[r2SCAN] CaHg2Bi [I4/mmm]: incompressibility = 43 GPa
[r2SCAN] Ti5Re4Cu [No. 123]: incompressibility = 207 GPa
[r²SCAN+rVV10] Pb4SiS6 [No. 9]: incompressibility = 28 GPa
[r2SCAN] Cd5SeS4 [I-4]: incompressibility = 59 GPa
[r²SCAN+U+rVV10] CrI3 (chromic iodide) [No. 193]: incompressibility = 13 GPa
[PBEsol] MgTiIn2 [No. 123]: incompressibility = 79 GPa
[r2SCAN] CsGeB3O7 [No. 33]: incompressibility = 34 GPa
[r2SCAN] LiBa5Nb4O15 [R-3m]: incompressibility = 132 GPa